Calculated properties

HSE06+D3 run on Cs₂CuAuO₂ in Imm2, no. 44 finished: total magnetic moment per atom = 0.00 μ_B/atom
r2SCAN+rVV10 run on CaTi(BO₃)₂ in R3̄, no. 148 finished: incompressibility = 137 GPa
r2SCAN meta-GGA run on Re₅FeB₂ in Amm2, no. 38 finished: density = 17.50 g/cc, ΔE vs. competing phases = 55 meV/atom, cohesive energy = 7.01 eV per atom, total density of states (TDOS) at EF = 0.56 per eV per atom
r2SCAN meta-GGA run on Ba₂LaPuO₆ in Fm3̄m, no. 225 finished: density = 7.02 g/cc, ΔE vs. competing phases = 72 meV/atom, cohesive energy = 6.06 eV per atom
HSE06 hybrid DFT run on PdBrCl in P1̄, no. 2 finished: calculated smallest direct gap = 2.46 eV
DFT (PBE) run on Cu₄TiS₄ in Cm, no. 8 finished: density = 4.14 g/cc, ΔE vs. competing phases = 24 meV/atom, cohesive energy = 4.11 eV per atom
DFT (PBE) run on TiVMo₂ in F4̄3m, no. 216 finished: total magnetic moment per atom = 0.00 μ_B/atom
r2SCAN meta-GGA run on BaMnO₃ in P6̄m2, no. 187 finished: ΔEf = -2.62 eV per atom
DFT (PBE) run on Co₃Rh in P6₃/mmc, no. 194 finished: atomic volume = 11.9 Å3/atom
r2SCAN meta-GGA run on CsCl-type LaTl in Pm-3m finished: density = 9.06 g/cc, ΔE vs. competing phases = -24 meV/atom, cohesive energy = 3.54 eV per atom, total density of states (TDOS) at EF = 0.72 per eV per atom
DFT (PBE) run on Hf₂NiCu in Pm, no. 6, spin polarization neglected finished: ΔEf = -0.30 eV per atom
DFT-LDA run on AgSbCl in P3̄m1, no. 164, compare: mixture finished: calculated LDA band gap = 0.20 eV
r2SCAN meta-GGA run on Fe₂SbO₆ in P4̄2₁m, no. 113 finished: maximum local magnetic moment = 3.86 μ_B, saturation magnetic polarisation Js = 0.00 T, E(lowest non-FM order) − E(FM) = -85 meV per magnetic atom
r2SCAN meta-GGA run on antifluorite Be₂C finished: calculated smallest direct gap = 4.65 eV
r2SCAN meta-GGA run on CaLaCuO4 in I4mm finished: maximum local magnetic moment = 0.77 μ_B, saturation magnetic polarisation Js = 0.00 T, E(lowest non-FM order) − E(FM) = -152 meV per magnetic atom
r2SCAN meta-GGA run on BaBe2Se3 in Cmcm finished: atomic volume = 23.1 Å3/atom
HSE06 hybrid DFT run on KSiBO₄ in P31c, no. 159 finished: calculated E_gap = 7.27 eV
r2SCAN+rVV10 run on Cu₂GaAlTe₄ in I4̄, no. 82 finished: ΔEf = -0.36 eV per atom
r2SCAN meta-GGA run on Nb₄Al₄Si₂C₉ in P3̄m1, no. 164 finished: shear elastic modulus = 162 GPa, elastic modulus (E) = 395 GPa
r2SCAN meta-GGA run on Dy₃Te₂S₃ in C2/m, no. 12 (remark: 4f moments left out) finished: total magnetic moment per atom = 0.00 μ_B/atom
r2SCAN meta-GGA run on Cu₂O(SeO₄) in C2/m, no. 12 finished: maximum local magnetic moment = 0.63 μ_B, saturation magnetic polarisation Js = 0.00 T
r2SCAN meta-GGA run on Ce₂CrN₃ in Immm, no. 71 finished: maximum local magnetic moment = 2.08 μ_B, saturation magnetic polarisation Js = 0.00 T, magnitude of the spin polarisation of the Fermi-level density of states = 0.0 %, E(lowest non-FM order) − E(FM) = -222 meV per magnetic atom
r2SCAN meta-GGA run on Mg2SbH in R-3m finished: density = 2.73 g/cc, cohesive energy = 2.42 eV per atom
r2SCAN+rVV10 run on V6SeS11 in Pm finished: atomic volume = 18.0 Å3/atom